DFT results

Compound; System; Method; Remark; Transition-state energy relative to that on the clean surface, both referenced to the gas phase [eV]
reaction Ir(C2H4)2(Cp)* → Ir(C2H4)(Cp)* + C2H4* on Ir(111) precovered with 1.9 (Cp) per nm²; 1.61 nm² cell; RPBE//rev-vdW-DF2; "the layer has a lower arrangement that the search missed; the barrier may be too high, as the path starts above the reactants' lowest state; it binds differently on the clean surface; the clean surface's value is doubtful"; 0.92